Calculated properties

formula	symmetry	case	theory	lowest optical phonon at the zone centre (negative if imaginary) [cm⁻¹]
Hf<sub>2</sub>ZrCN<sub>2</sub>	P3m1	under uniaxial strain of +1.5% in the [11-20] direction	r²SCAN	94.06